According to PBEsol, cubic Mg<sub>3</sub>Cd [Pm-3m, cubic] has an elastic constant C44 of 23.28 GPa, a Poisson's ratio (Hill average) of 0.325, a longitudinal speed of sound in a polycrystal of 4.274 km/s, a transverse speed of sound in a polycrystal of 2.175 km/s and an elastic Debye temperature of 261.8 K. Experiment gives Mg3Cd (P63/mmc) a Debye temperature of 290 K (calorimetric, low-temperature limit). At the PET-MAD-S 1.6+D3(BJ) (machine-learned potential) level, monoclinic CuGaW<sub>2</sub>O<sub>8</sub> [P2, monoclinic] ((001) plane strained biaxially by +3%) shows an energy relative to the unstrained cell of 12.31 meV/atom and a mean in-plane stress, positive in tension of 5.821 GPa.